Calculated properties

the Bi2Sn2O7(010) surface [Cc] was studied in r²SCAN, where its surface energy equals 1.15 J/m².
the La2Si3(015) surface [Imm2] was studied in r²SCAN, where its surface energy equals 0.81 J/m².
Within r²SCAN, the RbAgIn2Zr2F16(001) surface [P-1] is found to have a surface energy of 0.37 J/m².
Within r²SCAN, the (11-22) surface of Pr3Sm2Ge3 [P63/mcm] is found to have a surface energy of 0.99 J/m².
The (110) surface of Rb2AgTaO4 [P4/mmm] was studied in r²SCAN, where its surface energy equals 0.60 J/m².
A (011)-oriented surface of Ba24HgHf5O34(O2) [P1] was studied in r²SCAN, where its surface energy equals 0.69 J/m².
Within r²SCAN+rVV10, the Ba2PdH4(1-10) surface [P1] is found to have a surface energy of 0.71 J/m².
the Ba2Sb2O7(110) surface [Imma] was studied in r²SCAN (remark: may be polar), where its surface energy equals 1.08 J/m².
Within r²SCAN, the Mg4Co2TiO8(001) surface [I4/mmm] is found to have a surface energy of 1.07 J/m².
Within PBEsol, the NaSr6O6F(2-11) surface [P1] is found to have a surface energy of 0.53 J/m².
the Sc2Hf2ZrSi3(201) surface [Cmcm] was studied in r²SCAN, where its surface energy equals 1.99 J/m².
Within r²SCAN+rVV10, the DyAl3C3(11-20) surface [R3m] is found to have a surface energy of 2.33 J/m².
Within r²SCAN, the La2RuVO6(001) surface [P2_1/c] is found to have a surface energy of 1.49 J/m².
the Ta2IrPtGaGe(0001) surface [R3m] was studied in r²SCAN (remark: may be polar), where its surface energy equals 2.18 J/m².
Within r²SCAN, the TiVB3(111) surface [Cmcm] is found to have a surface energy of 3.36 J/m².
Within r²SCAN, the (100) surface of Li2MgNi [F-43m] (no spin) is found to have a surface energy of 0.86 J/m².
Within r²SCAN, the GaGeIr2O8(100) surface [Immm] is found to have a surface energy of 0.93 J/m².
Within r²SCAN, the (111) surface of ZnAl2S4 [Fd-3m] is found to have a surface energy of 0.72 J/m².
The (201) surface of Zr6RuO [P-1] was studied in r²SCAN, where its surface energy equals 1.75 J/m².
When ZnTe (F-43m) is measured, the surface energy is 0.56 J/m² ((110) face, fracture energy, fracture experiments). Within r²SCAN+rVV10, the wurtzite ZnTe(11-20) surface is found to have a surface energy of 0.40 J/m².
Within r²SCAN, the AgIrO2(10-17) surface [R-3m] (remark: may be polar) is found to have a surface energy of 1.08 J/m².
Within r²SCAN+rVV10, the MgReCN(10-14) surface [P6_3mc] (remark: may be polar) is found to have a surface energy of 2.91 J/m².
Within r²SCAN, the Zr4Mn3Fe3Si2(21-30) surface [P-6m2] is found to have a surface energy of 2.13 J/m².
Within r²SCAN, the Ca8As2S5(11-1) surface [P2_1/c] (remark: may be polar) is found to have a surface energy of 0.67 J/m².